Computed values

- TiVAl2 (space group P4/mmm), (110) surface, 3.8 Å film: TM calculated energy band gap 0.00 eV
- tetragonal FePt₂(001) (space group I4/mmm), 22.6 Å film: DFT (LDA) WF 5.30 eV
- Y₆GaAs₂, film, in (101̄0) orientation,, about 14 Å thick (on the ordered crystal's own axes): DFT-PBEsol WF 2.96 eV
- L12 PtNi₃(111), 6.2 Å film: DFT (LDA) surface formation energy 2.33 J/m^2
- tetragonal Ti₂MnRh₂CoAl₂ (space group P4̄m2): TASK (remark: doubtful: the average over energy may be far from the value at the Fermi level itself, and can even change the other way) mean density of states in a window of roughly ±0.4 eV centred on EF 0.415 states/eV per atom
- orthorhombic Hf₆CN₅ (space group Cmmm): PET-MAD-S 1.6 (machine-learned potential) frequency of the lowest Γ-point optical mode (negative values denote imaginary frequencies) 105.5 cm^-1
- tetragonal Rh₅Zn(101) (space group P4/mmm), 10.5 Å film: hybrid DFT (HSE06) (remark: doubtful: it includes the strain energy of another functional's geometry) surface formation energy 2.29 J/m^2
- InAlSe3 (space group Cmc21): r2SCAN+D3(BJ) unit-cell parameter a 3.926 Å, lattice parameter b 20.29 Å, c 6.431 Å
- Bi₂SSe₂, neutral Se vacancy defect (6-fold site) in a sheet, 35-atom cell: DFT (r2SCAN) (remark: doubtful) E_vac − E_CBM 5.04 eV
- L10 VRh, Ag-for-vanadium substitution, 1 in 16: r2SCAN+SOC mean density of states in a window of roughly ±0.4 eV centred on EF 1.039 states/eV per atom
- tetragonal Ca₂ZnNAs (space group P4/mmm), Sn-for-As substitution, 1 in 6: DFT-PBEsol mean density of states in a window of roughly ±0.4 eV centred on EF 0.129 states/eV per atom
- FeCo2B, (010) film, about 10 Å thick: DFT-PBEsol unit-cell parameter a 4.351 Å, lattice parameter b 5.178 Å, average distance from each atom to its closest neighbor 2.010 Å, thickness between the outermost atoms 8.798 Å
- rhombohedral In₂O₃(112̄0) (space group R3̄), 11.1 Å film: TM E_vac − E_CBM 5.58 eV [experiment: In2O3 (Ia-3): electron affinity 4.5 eV]
- Fe3Pt (space group P63/mmc), (0001) surface, 10.6 Å film: DFT (r2SCAN) WF 5.01 eV
- cubic ZrNbV₄ (space group F4̄3m), Ta-for-vanadium substitution, 1 in 16: r2SCAN+rVV10 mean density of states in a window of roughly ±0.4 eV centred on EF 1.539 states/eV per atom
- hexagonal ScAl₂(101̄0) (space group P6₃/mmc), 4.6 Å film: r2SCAN+rVV10 WF 3.69 eV
- trigonal SnSi₃C₂Ge₂(112̄0) (space group P3m1), 7.2 Å film: DFT (r2SCAN) average distance from each atom to its closest neighbor 2.070 Å, separation of the film's two opposite outermost atomic planes 6.711 Å, minimum distance between any two atoms 1.773 Å
- tetragonal TiPd₆In (space group P4/mmm), neutral In on the Ti site, 32-atom cell: DFT-PBEsol mean density of states in a window of roughly ±0.4 eV centred on EF 0.590 states/eV per atom
- hexagonal RbTe (space group P6̄2m), P-for-Te substitution (site 2 of 2), 1 in 18: DFT-PBEsol (remark: doubtful: the cells may differ in a second way, such as a distortion that only some of them made, so their differences needn't come from the stated change) substitution energy 1.71 eV
- orthorhombic InNiO₃(001) (space group Pnma), 7.6 Å film: hybrid DFT (HSE06) (remark: doubtful) E_vac − E_CBM 5.99 eV
- monoclinic Sr₂Sn₃O₈(110) (space group C2/m), 5.6 Å film: DFT-PBEsol surface formation energy 1.01 J/m^2
- Y2Pd5Si2 (space group P4/mmm), Bi substituting for Si, 1 in 8: r2SCAN-L (remark: doubtful: it includes the strain energy of another functional's geometry) substitution energy 1.98 eV
- MgZn7O8 (space group C2/m), Al substituting for Zn (site 1 of 4), 1 in 21: DFT-PBEsol calculated widest band gap in the vicinity of the Fermi level 1.112 eV, calculated occupied-unoccupied gap 0.000 eV
- rhombohedral Ag₅Cu₄ (space group R3), Li-for-Ag substitution (site 1 of 3), 1 in 20: DFT-PBEsol substitution energy -0.47 eV
- AlB2-type ScB2 (space group P6/mmm), Mn substituting for Sc, 1 in 8: DFT-PBEsol mean density of states in a window of roughly ±0.4 eV centred on EF 0.254 states/eV per atom, electron spin polarization in an energy window around EF -3.14 %, maximum spin magnetic moment on a single atom 0.786 μB
- hexagonal Sc₃RuCoAlGa₃ (space group P6̄): DFT-PBEsol mean density of states in a window of roughly ±0.4 eV centred on EF 0.580 states/eV per atom, mixing enthalpy with respect to P6̄ Sc₃RuCoGa₄ and P6̄ Sc₃RuCoAl₄ 30.36 meV/atom
- hexagonal Y₃Ir₂In₄ (space group P6̄): rVV10 (remark: doubtful: it includes the strain energy of another functional's geometry) formation energy from the elements -0.60 eV/atom
- trigonal Ca₂Au₂PSb(112̄0) (space group P3m1), 4.4 Å film: DFT-PBEsol ionization energy 3.67 eV
- monoclinic AgCu₂O₄ (space group C2/c), Pt-for-Cu substitution, 1 in 8: AM05 (remark: doubtful: it includes the strain energy of another functional's geometry) substitution energy -0.38 eV
- orthorhombic Hf₃CoGe₂(100) (space group Pnma), 10.5 Å film: optB88-vdW mean density of states in a window of roughly ±0.2 eV centred on EF 0.714 states/eV per atom
- TiS (space group P63/mmc): r2SCAN-L mean density of states in a window of roughly ±0.4 eV centred on EF 0.655 states/eV per atom
- keatite (SiO₂): hybrid DFT (HSE06) calculated widest band gap in the vicinity of the Fermi level 7.557 eV, calculated occupied-unoccupied gap 7.557 eV [experiment: SiO2 (phase not stated): band gap 9.0 eV (indirect)]